formula & method & remark & result \\
\hline
I-42d AgGaTe2(101) on Fm-3m LiBr(100) & r2SCAN+rVV10 & - & work of separation 0.173 J/m²; shortest distance across 3.09 Å; interface dipole 0.341 eV \\
C2/m NbTe2(20-1) on Fm-3m K2Se(111) & r2SCAN+rVV10 & this method failed a lab check: work of separation & work of separation 0.292 J/m² \\
tetragonal TaMoN(001) with a rhombohedral Bi(0001) overlayer & r2SCAN+rVV10 & - & work of separation 0.753 J/m²; shortest distance across 2.95 Å; contact potential 1.21 eV \\
trigonal La2O3(01-11) with a hexagonal AlN(11-20) overlayer & r2SCAN+rVV10 & - & work of separation 2.28 J/m²; shortest distance across 1.83 Å; interface dipole 2.06 eV \\
orthorhombic SrHfO3(010) with a zinc-blende BeTe(110) overlayer, fit 3 & r2SCAN+rVV10 & - & work of separation 1.15 J/m²; shortest distance across 1.51 Å; interface dipole 2.25 eV \\
hexagonal Ru(10-11) with a hexagonal NbSi2(0001) overlayer, fit 4 & r2SCAN+rVV10 & - & work of separation 5.60 J/m²; shortest distance across 2.35 Å; contact potential -0.757 eV \\
Pm-3m FeCo(110) on Cmcm BaZnOS(011) & r2SCAN+rVV10 & this method failed a lab check: work of separation & work of separation 1.41 J/m² \\
hexagonal C(0001) with a cubic LaCd(100) overlayer & r2SCAN+rVV10 & - & work of separation 1.44 J/m²; shortest distance across 2.67 Å; contact potential -1.54 eV \\
scheelite CaWO4(101) with a tetragonal Nb3Si2(100) overlayer & r2SCAN+rVV10 & this method failed a lab check: work of separation & work of separation 1.18 J/m² \\
trigonal CaMg2As2(0001) with a hexagonal Pt2Si3(0001) overlayer, fit 2 & r2SCAN+rVV10 & this method failed a lab check: work of separation & work of separation 1.58 J/m² \\
fcc Pd(111) with a cubic TaIr3(111) overlayer & r2SCAN+rVV10 & - & work of separation 4.98 J/m²; shortest distance across 2.71 Å; contact potential 0.0913 eV \\
cubic CoSi(100) with a cubic LaTe(100) overlayer & r2SCAN+rVV10 & - & work of separation 2.19 J/m²; shortest distance across 2.78 Å; contact potential -1.31 eV \\
wurtz-stannite Cu2ZnSiS4(010) with an orthorhombic Sr3P4(110) overlayer, fit 2 & r2SCAN+rVV10 & - & work of separation 0.763 J/m²; shortest distance across 2.23 Å; interface dipole -0.861 eV \\
fcc Au(111) with a cubic CoAl(111) overlayer & r2SCAN+rVV10 & - & work of separation 3.19 J/m²; shortest distance across 2.50 Å; contact potential -0.738 eV \\
trigonal MgBr2(0001) with a rhombohedral LiCoO2(10-14) overlayer & r2SCAN+rVV10 & - & work of separation 0.283 J/m²; shortest distance across 3.13 Å; interface dipole 0.247 eV \\
monoclinic ZnWO4(010) with a wolframite NiWO4(010) overlayer & r2SCAN+rVV10 & - & work of separation 1.17 J/m²; shortest distance across 2.24 Å; interface dipole 0.243 eV \\
tetragonal Sr3Ti2O7(001) with a cubic GaAs(110) overlayer, fit 2 & r2SCAN+rVV10 & - & work of separation 0.690 J/m²; shortest distance across 1.89 Å; interface dipole 3.08 eV \\
P63/mmc BN(0001) on P2/c GdTaO4(010) & r2SCAN+rVV10 & - & work of separation 0.324 J/m²; shortest distance across 2.75 Å; interface dipole -0.189 eV \\
monoclinic HfSe3(001) with a cubic BaO(100) overlayer & r2SCAN+rVV10 & - & work of separation 0.433 J/m²; shortest distance across 3.54 Å; interface dipole -1.49 eV \\
cubic KZnF3(110) with a CaFe2O4-type SrY2O4(001) overlayer & r2SCAN+rVV10 & - & work of separation 1.54 J/m²; shortest distance across 1.94 Å; interface dipole -1.07 eV \\
cubic BaSnO3(110) with a cubic TiCoSb(110) overlayer & r2SCAN+rVV10 & - & work of separation 2.64 J/m²; shortest distance across 1.81 Å; interface dipole -0.255 eV \\
P63mc GaN(10-10) on I41/amd YVO4(110) & r2SCAN+rVV10 & - & work of separation 1.06 J/m²; shortest distance across 1.86 Å; interface dipole -0.855 eV \\
tetragonal AgAlSe2(103) with a rhombohedral Ba3Nb2O8(0001) overlayer & r2SCAN+rVV10 & - & work of separation 0.557 J/m²; shortest distance across 2.16 Å; interface dipole -2.08 eV \\
P4/mmm Sr2Nb5O9(001) on P42/mnm Ti2N(110) & r2SCAN+rVV10 & - & work of separation 3.07 J/m²; shortest distance across 1.93 Å; contact potential -0.515 eV \\